Simulation summary

cubic PdSbTi₆ (space group Pm3̄) by DFT (PBEsol) => bulk modulus B 138 GPa
hexagonal PdSrTe (space group P6̄m2) by PET-MAD-S 1.6 (machine-learned potential) => bulk modulus B 60 GPa
monoclinic Ca₂In₃Pd₂ (space group C2/m) by DFT (PBEsol) => bulk modulus B 67 GPa
Al5PSb3As (space group Cm) by DFT (PBEsol) => bulk modulus B 62 GPa